| formula | space group | case | theory | remark | result |
|---|---|---|---|---|---|
| KAg2VO4 | I-42m | (100) surface, 5.8 Å film | r2SCAN+D3(BJ)-ATM | - | electron affinity χ 4.05 eV |
| Sc2IrBiO8 | Cmmm | neutral O vacancy (next to 1 Bi, 1 Ir and 1 Sc), 24-atom cell, from the pure elements | TM | not the ground state; doubtful: it includes the strain energy of another functional's geometry | formation energy 2.83 eV |
| β-mercury sulfide | - | substitutional vanadium on the Hg site, 1 in 27 | LDA | doubtful: the moment doesn't fit the electron count, so bands are partly filled on this k-mesh | total spin moment m_s of the cell 2.29 Bohr magnetons; largest local magnetic moment (spin contribution) 2.144 Bohr magnetons |
| stannite Cu2HgSnSe4 | I-42m | Mg substituting for Cu, 1 in 8 | GGA-PBEsol | - | substitution energy E_sub -1.41 eV |
| Rb2ReBr6 | Fm-3m | (111) surface, 12.1 Å film | GGA-PBEsol | not the ground state | net magnetization 0.33 Bohr magnetons per atom |
| Mg3MnN3 (magnesium manganese nitride) | P-3, trigonal | - | GGA-PBEsol | - | lattice parameter a 6.717 Å; c-axis lattice parameter 4.331 Å |
| In3Ga3P4As2 | P1 | Ge substituting for As (site 1 of 2), 1 in 6 | HSE | - | substitution energy E_sub 1.78 eV |
| Mg2Ge2PSb3 | C2, monoclinic | - | r2SCAN0 | - | calculated band gap E_g 1.99 eV |